P2O5-SiO2 glass with an atomic ratio Si:P of 8:1 (model composition Si32P4O74), one HF molecule
functional: PBE0-D3(BJ) on r2SCAN+rVV10 geometries
remark: not checked against measurements; the glass is a bond-switching model; in some cells a lower path may be missing
median of E_TS − E_gas for permeation over 5 cells (TS: highest point of the easiest path through the glass, gas: free-gas reference state): 0.11 eV
median diffusion activation energy E_D (5 cells, maximum along the most favourable pathway through the glass, measured from the most stable site): 0.78 eV

sp²-hybridized amorphous BN, one Ne atom
functional: r2SCAN on r2SCAN+rVV10 geometries
remark: not checked against measurements; the glass is a bond-switching model
median of E_TS − E_gas for permeation over 5 cells (TS: highest point of the easiest path through the glass, gas: free-gas reference state): 1.71 eV

organosilicate glass (SiCOH) with 25% of its bridges as Si-CH2-Si (Si32C16O48H32 model), one NH3 molecule, at one cell's bottleneck, centred 1.92 Å from the nearest atom of the undisturbed glass, closest contact H to H 1.93 Å
functional: rev-vdW-DF2 on r2SCAN+rVV10 geometries
remark: not checked against measurements; the glass is a bond-switching model; a lower path may be missing; the top is approximate, as no saddle converged
permeation activation energy E_P (maximum along the most favorable pathway through the glass, measured from the free gas): 0.71 eV
diffusion activation energy E_D (maximum along the most favourable pathway through the glass, measured from the most stable site): 1.21 eV

low-density amorphous form of SiO2, one NH3 molecule, at one cell's bottleneck, in a ring of 9 Si and 9 O atoms, centred 2.26 Å from the nearest atom of the undisturbed glass, closest contact H to O 2.16 Å
functional: r2SCAN on r2SCAN+rVV10 geometries
remark: not checked against measurements; the glass is a bond-switching model; a lower path may be missing
permeation activation energy E_P (maximum along the most favorable pathway through the glass, measured from the free gas): 0.40 eV
diffusion activation energy E_D (maximum along the most favourable pathway through the glass, measured from the most stable site): 0.95 eV

FSG (SiOF) with 7 at.% F (modeled as Si36F8O68), one HF molecule, at one cell's bottleneck, centred 2.65 Å from the nearest atom of the undisturbed glass, closest contact H to O 2.19 Å
functional: r2SCAN+rVV10
remark: not checked against measurements; the glass is a bond-switching model; the gas only turns or shifts at the saddle
permeation activation energy E_P (maximum along the most favorable pathway through the glass, measured from the free gas): -0.26 eV
diffusion activation energy E_D (maximum along the most favourable pathway through the glass, measured from the most stable site): 0.22 eV
ZPE-corrected minus uncorrected permeation barrier: 0.04 eV

BPSG oxide with atomic ratios B/Si = 3/14 and P/Si = 2/14 (simulation cell Si28B6P4O75), one CO molecule, at one cell's bottleneck, in a ring of 7 Si, 1 B, 2 P and 10 O atoms, centred 2.2 Å from the nearest atom of the undisturbed glass, closest contact C to O 2.55 Å
functional: r2SCAN+rVV10
remark: not checked against measurements; the glass is a bond-switching model
permeation activation energy E_P (maximum along the most favorable pathway through the glass, measured from the free gas): 1.29 eV
diffusion activation energy E_D (maximum along the most favourable pathway through the glass, measured from the most stable site): 1.62 eV
ZPE-corrected minus uncorrected permeation barrier: 0.06 eV

porous OSG low-k dielectric (SiCOH) with Si:CH3 = 3:2 (represented by Si27C18O45H54), one Kr atom, at one cell's bottleneck, centred 3.04 Å from the nearest atom of the undisturbed glass, closest contact Kr to H 3.08 Å
functional: PBE0-D3(BJ) on r2SCAN+rVV10 geometries
remark: not checked against measurements; the glass is a bond-switching model; what the saddle joins is unconfirmed; a lower path may be missing; the top is approximate, as no saddle converged
permeation activation energy E_P (maximum along the most favorable pathway through the glass, measured from the free gas): -0.13 eV
diffusion activation energy E_D (maximum along the most favourable pathway through the glass, measured from the most stable site): 0.09 eV

amorphous phase of Si4O5N2, one CO molecule, at one cell's bottleneck, in a ring of 6 Si, 3 N and 3 O atoms, centred 2.05 Å from the nearest atom of the undisturbed glass, closest contact O to O 2.47 Å
functional: PBE0-D3(BJ) on r2SCAN+rVV10 geometries
remark: not checked against measurements; a learned potential made the glass; for the intact gas, which may also react with the glass
permeation activation energy E_P (maximum along the most favorable pathway through the glass, measured from the free gas): 1.29 eV
diffusion activation energy E_D (maximum along the most favourable pathway through the glass, measured from the most stable site): 1.62 eV

amorphous phase of HfSiO4, one Ne atom, at one cell's bottleneck, in a ring of 3 Hf, 4 Si and 7 O atoms, centred 1.46 Å from the nearest atom of the undisturbed glass, closest contact Ne to O 2.32 Å
functional: rev-vdW-DF2 on r2SCAN+rVV10 geometries
remark: not checked against measurements; a learned potential made the glass; the top is approximate, as no saddle converged
permeation activation energy E_P (maximum along the most favorable pathway through the glass, measured from the free gas): 1.38 eV
diffusion activation energy E_D (maximum along the most favourable pathway through the glass, measured from the most stable site): 1.50 eV

amorphous carbon hydrogenated to 36 at.% H (model composition C96H54), one CO molecule, at one cell's bottleneck, centred 1.75 Å from the nearest atom of the undisturbed glass, closest contact O to H 1.78 Å
functional: PBE0-D3(BJ) on r2SCAN+rVV10 geometries
remark: not checked against measurements; the glass is a bond-switching model; for the intact gas, which may also react with the glass
permeation activation energy E_P (maximum along the most favorable pathway through the glass, measured from the free gas): 1.91 eV
diffusion activation energy E_D (maximum along the most favourable pathway through the glass, measured from the most stable site): 2.21 eV

amorphous silicon oxycarbide with 9% C and no H (modelled as Si42C10O64), one Kr atom, at one cell's bottleneck, in a ring of 12 Si, 1 C and 11 O atoms, centred 2.78 Å from the nearest atom of the undisturbed glass, closest contact Kr to O 2.90 Å
functional: r2SCAN on r2SCAN+rVV10 geometries
remark: not checked against measurements; the glass is a bond-switching model
permeation activation energy E_P (maximum along the most favorable pathway through the glass, measured from the free gas): 0.30 eV
diffusion activation energy E_D (maximum along the most favourable pathway through the glass, measured from the most stable site): 0.39 eV

amorphous Si40C44H60 (SiC:H, [H] = 42 at.%), one NO molecule, at one cell's bottleneck, in a ring of 9 Si and 9 C atoms, centred 1.84 Å from the nearest atom of the undisturbed glass, closest contact N to H 1.84 Å
functional: PBE0-D3(BJ) on r2SCAN+rVV10 geometries
remark: not checked against measurements; the glass is a bond-switching model; the search can miss sites where the gas takes an electron or reacts; for the intact gas, which may also react with the glass
permeation activation energy E_P (maximum along the most favorable pathway through the glass, measured from the free gas): 1.40 eV
diffusion activation energy E_D (maximum along the most favourable pathway through the glass, measured from the most stable site): 1.71 eV

OSG (SiCOH) with one methyl group per three Si atoms (modeled as Si30C10O55H30), one He atom, at one cell's bottleneck, centred 1.97 Å from the nearest atom of the undisturbed glass, closest contact He to H 2.14 Å
functional: PBE0-D3(BJ) on r2SCAN+rVV10 geometries
remark: not checked against measurements; the glass is a bond-switching model; what the saddle joins is unconfirmed; the top is approximate, as no saddle converged
permeation activation energy E_P (maximum along the most favorable pathway through the glass, measured from the free gas): 0.11 eV
diffusion activation energy E_D (maximum along the most favourable pathway through the glass, measured from the most stable site): 0.16 eV

amorphous SiBCN with 8% H (modelled as Si28B24N54C8H10), one He atom, at one cell's bottleneck, in a ring of 3 Si, 4 B, 1 C and 6 N atoms, centred 1.46 Å from the nearest atom of the undisturbed glass, closest contact He to H 1.74 Å
functional: r2SCAN on r2SCAN+rVV10 geometries
remark: not checked against measurements; the glass is a bond-switching model
permeation activation energy E_P (maximum along the most favorable pathway through the glass, measured from the free gas): 0.50 eV
diffusion activation energy E_D (maximum along the most favourable pathway through the glass, measured from the most stable site): 0.50 eV

hydrogenated amorphous silicon carbonitride (SiCN:H) with 39% H (modelled as Si36N22C28H54), one HF molecule, at one cell's bottleneck, centred 2.38 Å from the nearest atom of the undisturbed glass, closest contact H to H 1.96 Å
functional: PBE0-D3(BJ) on r2SCAN+rVV10 geometries
remark: not checked against measurements; the glass is a bond-switching model; for the intact gas, which may also react with the glass; the barrier is only a lower bound for its path; the top is approximate, as no saddle converged
permeation activation energy E_P (maximum along the most favorable pathway through the glass, measured from the free gas): -0.21 eV
diffusion activation energy E_D (maximum along the most favourable pathway through the glass, measured from the most stable site): 0.49 eV

OSG (SiCOH) with one methyl group per Si atom (modeled as Si22C22O33H66), one Xe atom, at one cell's bottleneck, centred 1.77 Å from the nearest atom of the undisturbed glass, closest contact Xe to H 2.82 Å
functional: PBE0-D3(BJ) on r2SCAN+rVV10 geometries
remark: not checked against measurements; the glass is a bond-switching model
permeation activation energy E_P (maximum along the most favorable pathway through the glass, measured from the free gas): 0.20 eV
diffusion activation energy E_D (maximum along the most favourable pathway through the glass, measured from the most stable site): 0.44 eV

H12Si108 model of a-Si:H with 10% H, one Ar atom, at one cell's bottleneck, in a ring of 11 Si atoms, centred 0.77 Å from the nearest atom of the undisturbed glass, closest contact Ar to H 2.27 Å
functional: r2SCAN on r2SCAN+rVV10 geometries
remark: not checked against measurements; a learned potential made the glass
permeation activation energy E_P (maximum along the most favorable pathway through the glass, measured from the free gas): 3.22 eV
diffusion activation energy E_D (maximum along the most favourable pathway through the glass, measured from the most stable site): 2.41 eV